[r2SCAN+rVV10] bare W(110), reaction [C4H9S]* + AlCl3 → Cl* + [C4H9S]AlCl2* at a full inhibitor layer of butanethiol (bound by BuSH → C4H9S* + ½ H2; 6.1 per nm²), 1.48 nm² cell (remark: not checked against measurements; from a constrained structure, not a true saddle; the top may be a constrained point on the way into the layer): energy of the transition state with respect to the separated reactants = 2.46 eV
[ωB97M-V//r2SCAN+rVV10] amorphous SiO2 with 4.1 OH per nm², reaction [C6H5O]* + MoO2Cl2 → Cl* + [C6H5O]MoO2Cl at a full inhibitor layer of phenol (bound by phenol + OH* → C6H5O* + H2O; 4.1 per nm²), less one molecule per cell,, 1.45 nm² cell (remark: not checked against measurements; one patch of a glass that a learned potential made; the slab has a lower form): energy of the transition state with respect to the separated reactants = 1.22 eV, E_a from the adsorbed state = 1.82 eV, reaction energy to the adsorbed products, relative to the separated reactants = 0.28 eV, ΔE, separated reactants → separated products = 0.92 eV
[rev-vdW-DF2//r2SCAN+rVV10] amorphous HfO2 surface with an OH density of 6.7 nm⁻², reaction Hf(NMe2)4 → HfC8H24N4(H)* (in which the surface's O-H bond parts, with what it took from the surface in brackets; Hf(NMe2)4 = tetrakis(dimethylamido)hafnium) at a full inhibitor layer of butanoic acid (bound by nPrCOOH + OH* → C4H7O2* + H2O; 5.0 per nm²), surface cell area 1.19 nm² (remark: not checked against measurements; a higher saddle may lie on the way; a surface atom is drawn up, over an unknown barrier; an unconfirmed saddle; one patch of a glass that a learned potential made): energy of the transition state with respect to the separated reactants = 2.58 eV, E_a from the adsorbed state = 3.20 eV
[optB88-vdW//r2SCAN+rVV10] pristine (100) surface of TiN, reaction [C7H6O]* + Ru(tmm)(CO)3 → [C7H6O]Ru(tmm)(CO)2* + CO (Ru(tmm)(CO)3 = tricarbonyl(trimethylenemethane)ruthenium) at a full inhibitor layer of benzaldehyde (bound by benzaldehyde → benzaldehyde*; 2.2 per nm²), surface cell area 1.78 nm² (remark: not checked against measurements; a higher saddle may lie on the way; an unconfirmed saddle; other bonds change too): energy of the transition state with respect to the separated reactants = 0.93 eV, E_a from the adsorbed state = 1.53 eV